{"formula": "Mo₄S₇Se", "sg": "P3m1, no. 156", "case": "-1.5% (0001) biaxial strain", "xc": "PBE+D3(BJ)", "strain energy [meV atom⁻¹]": 7.344, "average in-plane normal stress (+ tensile, − compressive) [GPa]": -4.360}